1. near-interface V_O for SiO2 on polar 4H-SiC faces, model 3, 0.8 Å into the amorphous SiO2 from interface 1, the Si face, (0001), of 4H-SiC against SiO2, at a site bonded to 2 Si, Fermi level at the VBM of 4H-SiC, against O2 molecules: HSE (remark: one site in one model; not checked against measurements) formation energy of the defect with charge q = +2 4.84 eV, formation energy of the defect with charge q = +1 5.49 eV, formation energy of the defect with charge q = 0 4.40 eV
2. clean rutile GeO2(110), ordered monolayer of the sulfonic acid C10H5F17O3S (R-SO3H → RSO3* + H*, R = 1H,1H,2H,2H-perfluorodecyl, H* on a surface anion): r2SCAN+rVV10 on rev-vdW-DF2 geometries (remark: this kind of calculation missed its lab check; sensitive to the slab's thickness) packing density with the lowest energy per molecule among 2.24, 2.8 and 3.74 2.24 molecules/nm²
3. cristobalite-like germanium diselenide [I-42d, no. 122], point defect P_i, under the most favourable growth conditions for the dopant, Δμ_P = 0 eV relative to the elemental phase: r2SCAN+rVV10 with HSE06 band edges (remark: a lower state may be missing; not checked against measurements) defect formation energy of the +2 charge state for EF at the valence band edge 0.93 eV
4. Ga DB backed by three N atoms near the interface of SiO2 with the polar faces of Al0.25Ga0.75N, 0.6 Å into the Al0.25Ga0.75N from interface 1, the metal face, (0001), of Al0.25Ga0.75N against SiO2, total charge 0, reaction: Ga-H + HF → Ga-F + H2: HSE (remark: one path at one site in one model; may include a change elsewhere in the stack; not checked against measurements) reaction energy for infinitely separated reactants and products -0.55 eV
5. amorphous indium gallium zinc oxide with an atomic ratio of In:Ga:Zn = 2:1:3, Ga atom (bonded to 4 O; to 5 O without the defect; 2.72 Å from the defect) at an O vacancy holding one H (charge +1; as H on metal; the missing O was bonded to 2 In and 1 Ga; nearest metals In at 2.1 Å, In at 2.3 Å, Ga at 2.7 Å, Zn at 3.0 Å and Ga at 3.2 Å): HSE06 on r2SCAN geometries (remark: such values missed their lab check; a learned potential made the glass; includes a lasting rearrangement of the glass) C_Q (e²qQ/h) of ⁷¹Ga 40.1 MHz
6. amorphous indium gallium zinc oxide with an atomic ratio of In:Ga:Zn = 1:2:1, O atom (bonded to 3 In and 1 Ga at 2.07 to 2.19 Å), quenched, defect-free, sample ID 7: LAK on r2SCAN geometries (remark: such values missed their lab check; a learned potential made the glass) ¹⁷O quadrupole coupling C_Q (eQV_zz/h) 2.18 MHz
7. unsupported 6-cation-layer slab model of the rutile (P42/mnm) TiO2 (110) surface, 1 Be_Ti and 1 V_O in a bare 2×1 cell of 38 Å², dopants in the first subsurface cation layer: r2SCAN+rVV10 (remark: not checked against measurements; the k-mesh can miss a band edge) ionization potential (IP) at the face nearest the dopants 7.72 eV, ionization energy I of the face farther from the dopants 7.67 eV, electron affinity (E_vac − EC), near-dopant face 5.30 eV, electron affinity (EA) at the face farther from the dopants 5.25 eV, calculated bandgap (counting any surface states) 2.42 eV
8. reaction Ni(tmeda)Cl2* → Ni(tmeda)Cl* + Cl* on Al/Ni-terminated NiAl(110) precovered with 5.5 C2H5 per nm², 1.64 nm² cell, tmeda: tetramethylethylenediamine: harmonic transition-state theory on r2SCAN+rVV10//rev-vdW-DF2 (remark: the same calculation in rev-vdW-DF2 missed its lab check on clean surfaces' barriers; the layer has a lower arrangement that the search missed; the saddle has no imaginary mode on a rigid slab; the layer rearranges into a higher form than its reference, and a lower one may exist; the search may have missed a lower arrangement of the layer; any barrier to entering the layer is left out; may be too fast, as any rise to the separated fragments isn't counted; may be bound too weakly, as this method favours another spin) log10(sr) at 300 °C, with sr the reactive sticking coefficient without blocking by the layer -3.1
9. the reaction Hf(HCl)Cp2(NH)Cl* → HfCp2(NH)Cl* + HCl* on Hf/N-terminated HfN(100): harmonic transition-state theory on r2SCAN+rVV10//rev-vdW-DF2 (remark: the same calculation in rev-vdW-DF2 missed its lab check on barriers; an adsorbate's ring lies on the surface, and has nearly left its metal; the barrier may be far too high, as the path may not begin at the reactant's lowest pose; a reactant or product has no intact minimum) base-10 logarithm of the forward reaction rate constant in s⁻¹ at 200 °C -9.4, base-10 logarithm of the forward reaction rate constant in s⁻¹ at 300 °C -5.4, base-10 logarithm of the forward reaction rate constant in s⁻¹ at 400 °C -2.5
10. SiGe (F-43m) with 6.25% of the Ge atoms replaced by Zn (1.5×10²¹ cm⁻³), ordered alloy, periodic neutral dopants on -43m-symmetry sites, pristine r2SCAN cell: r²SCAN (remark: not checked against measurements) avg. NN bond length at the Zn atom 2.367 Å, displacement of the Zn atom from its ideal lattice site 0.00 Å, mean undoped-host bond length at the substitution site 2.402 Å
11. Al substituting for Ni at the coincidence interface of Pnma NiSi(010) with two sheets of graphene, one solute atom per 1.13 nm², matched at 4:21 surface cells, rotated by 12.6°, graphene strained by 2.4% and 1%: r2SCAN+rVV10 (remark: the same calculation in r2SCAN missed its lab check; an idealized interface, with no sites tried inside the graphene) per-solute change in Griffith work of fracture with the solute retained on the graphene surface (Rice-Wang theory, negative if embrittling) 2.83 eV, change in the work of separation per unit interface area, solute segregated to the graphene fracture surface 0.40 J/m2
12. Al–Cp bond cleavage in adsorbed Al(N(CH3)2)(Cp) that leaves both Al(N(CH3)2) and Cp bound to Al/Ru-terminated RuAl(110): harmonic transition-state theory on RPBE//rev-vdW-DF2 base-10 logarithm of the per-site reverse rate constant in s⁻¹ at 300 °C and unit coverages 4.5
13. the reaction SiH4* → SiH3* + H* on Ni/Si-terminated NiSi(111) precovered with 6.9 Cl per nm², 1.16 nm² cell: harmonic transition-state theory on optB88-vdW//rev-vdW-DF2 (remark: the same calculation in rev-vdW-DF2 missed its lab check on clean surfaces' barriers; any barrier to entering the layer is left out) log10(sr) at 300 °C, with sr the reactive sticking coefficient without blocking by the layer -4.6
14. a-Ga-Zn-O (cation ratio Ga:Zn = 5:1), O atom (bonded to 3 Ga; 3.14 Å from the defect) at interstitial H (charge -1; as a hydroxyl; nearest metals Ga at 2.3 Å, Ga at 2.6 Å, Ga at 2.7 Å, Zn at 3.0 Å and Ga at 3.2 Å): HSE06 on r2SCAN geometries (remark: such values missed their lab check; a learned potential made the glass; metals trap two of the electrons; includes a lasting rearrangement of the glass) ¹⁷O quadrupole coupling C_Q (eQV_zz/h) 5.65 MHz
15. bare Ru(0001) surface, C atom (bonded to 3 H and C; one of 2 alike) of intact adsorbed HNEt2, 0.99 nm⁻² coverage: r2SCAN on r2SCAN+rVV10 geometries ground-state QTAIM charge of C -0.02 e, Q_Bader of C (final state, incl. core-hole charge) -1.11 e, Bader electron gain ΔN of the adsorbate in response to core ionization (overestimates the transferred charge) 0.38
16. H-saturated Si(100)-2×1 (two H per dimer, one on each Si), band of the antisymmetric B-H stretch of BH2 bonded to B (one mode per cell) at the reacting site after the step Si-H* + B2H6 → Si-B2H5* + H2, A_cell = 1.2 nm²: r2SCAN+rVV10 (remark: not checked against measurements; the product may have lower forms) absolute IR intensity A per cell (E-field perpendicular to the surface) 49 km/mol